Calculated properties

crystal & symmetry & case & method & bulk modulus [GPa] & expt. \\
\hline
MoB$_3$ & R-3m, No. 166 & - & GGA-PBEsol & 283 & - \\
CrSeS & P3m1 & - & rev-vdW-DF2 & 48 & - \\
ordered InP$_{0.875}$Sb$_{0.125}$ & P-4m2, No. 115 & fixed In$_8$As$_7$Sb cell & GGA-PBEsol & 39 & - \\
HfNb$_3$N$_2$ & P4mm, No. 99 & fixed HfW$_3$N$_2$ cell & r²SCAN & 313 & - \\
Cu & Fm-3m & - & EAM (force field) & 139 & bulk modulus = 140 GPa (cold-drawn) \\
Hf2CoPd9 & P4/mmm & - & PET-OMat-S (machine-learned potential) & 164 & - \\
Cd$_6$S$_3$Se$_2$Te & R3m, No. 160 & - & MACE-MPA-0 (machine-learned potential) & 42 & - \\
Ta$_3$IrNi$_3$Si$_5$ & R3m, No. 160 & - & MACE-MPA-0 (machine-learned potential) & 170 & - \\